Computed values

r2SCAN gives TiNbNiSi2 (Cm) a heat of formation of -0.7 eV per atom. HSE06+D3 predicts that chalcopyrite copper aluminum disulfide (I-42d) has a heat of formation of -1.0 eV per atom.